Calculated properties

Within r2SCAN+U, a Ti11PdO24(131) slab (C222) (on: cation) is found to have an adsorption energy for H2O bound to a cationic metal or metalloid centre of -1.38 eV, an adsorption energy for NH3 bound to a cationic metal or metalloid centre of -2.09 eV and a ΔΔE_ads(H2O − NH3) at a metal/metalloid ion site of 0.70 eV. a Ti2RhGaLi2O8(010) slab (P2_12_12_1) (on: cation) was studied in r2SCAN+U, where its adsorption energy for H2O bound to a cationic metal or metalloid centre equals -1.15 eV, its adsorption energy for NH3 bound to a cationic metal or metalloid centre equals -1.62 eV and its ΔΔE_ads(H2O − NH3) at a metal/metalloid ion site equals 0.47 eV. a MoVCuTeO8(20-1) slab (P-1) (on: cation) was studied in r²SCAN, where its adsorption energy for H2O bound to a cationic metal or metalloid centre equals -0.64 eV, its adsorption energy for NH3 bound to a cationic metal or metalloid centre equals -0.93 eV and its ΔΔE_ads(H2O − NH3) at a metal/metalloid ion site equals 0.29 eV. a BaAgS2O8(100) slab (C2/m) was studied in r²SCAN, where its adsorption energy for H2O bound to a cationic metal or metalloid centre equals -0.82 eV, its adsorption energy for NH3 bound to a cationic metal or metalloid centre equals -0.92 eV and its ΔΔE_ads(H2O − NH3) at a metal/metalloid ion site equals 0.09 eV. Within r²SCAN, a Dy5MoB6O18(11-1) slab (P-1) (on: cation) is found to have an adsorption energy for H2O bound to a cationic metal or metalloid centre of -1.38 eV, an adsorption energy for NH3 bound to a cationic metal or metalloid centre of -1.59 eV and a ΔΔE_ads(H2O − NH3) at a metal/metalloid ion site of 0.21 eV. Within r2SCAN+U, the (110) surface of FeTaO4 (I41md) (on: cation) is found to have an adsorption energy for H2O bound to a cationic metal or metalloid centre of -1.57 eV, an adsorption energy for NH3 bound to a cationic metal or metalloid centre of -1.62 eV and a ΔΔE_ads(H2O − NH3) at a metal/metalloid ion site of 0.05 eV. Within r2SCAN+U, a Mo12CrFe7O48(100) slab (P1) is found to have an adsorption energy for H2O bound to a cationic metal or metalloid centre of -0.92 eV, an adsorption energy for NH3 bound to a cationic metal or metalloid centre of -1.30 eV and a ΔΔE_ads(H2O − NH3) at a metal/metalloid ion site of 0.38 eV. a Nb8IrCr7O32(001) slab (P-1) (on: cation) was studied in r2SCAN+U, where its adsorption energy for H2O bound to a cationic metal or metalloid centre equals -1.73 eV, its adsorption energy for NH3 bound to a cationic metal or metalloid centre equals -2.55 eV and its ΔΔE_ads(H2O − NH3) at a metal/metalloid ion site equals 0.82 eV. a VCoO4(011) slab (Cmcm) (on: cation) was studied in r2SCAN+U, where its adsorption energy for H2O bound to a cationic metal or metalloid centre equals -1.20 eV, its adsorption energy for NH3 bound to a cationic metal or metalloid centre equals -1.66 eV and its ΔΔE_ads(H2O − NH3) at a metal/metalloid ion site equals 0.46 eV. Within r²SCAN, a Sb2O5(100) slab (C2/c) is found to have an adsorption energy for H2O bound to a cationic metal or metalloid centre of -1.06 eV, an adsorption energy for NH3 bound to a cationic metal or metalloid centre of -1.40 eV and a ΔΔE_ads(H2O − NH3) at a metal/metalloid ion site of 0.34 eV. Within r²SCAN, an IrYO4(100) slab (P2_1/c) is found to have an adsorption energy for H2O bound to a cationic metal or metalloid centre of -1.17 eV, an adsorption energy for NH3 bound to a cationic metal or metalloid centre of -1.05 eV and a ΔΔE_ads(H2O − NH3) at a metal/metalloid ion site of -0.12 eV. Within r2SCAN+U, a WTiO5(100) slab (Pnma) (on: cation) is found to have an adsorption energy for H2O bound to a cationic metal or metalloid centre of -0.95 eV, an adsorption energy for NH3 bound to a cationic metal or metalloid centre of -1.32 eV and a ΔΔE_ads(H2O − NH3) at a metal/metalloid ion site of 0.38 eV.